Computed values

formula	space group	functional	remark	result
YMg2N2	P-3m1	r2SCAN+rVV10	-	Wad on Mg(0001) (r²SCAN+rVV10) 1.40 J m⁻²; interfacial energy γ with the magnesium (0001) surface calculated using r2SCAN+rVV10 -0.33 J m⁻²; wetting ratio Wad/2γ with Mg(0001) (r²SCAN+rVV10) 0.99
P63/mmc Ti(0001) on P63mc AlN(10-10)	-	r2SCAN+rVV10 with HSE06 band edges	this method failed a lab check: a barrier's change between two metals on one substrate	φBn 2.48 eV; φBp 3.17 eV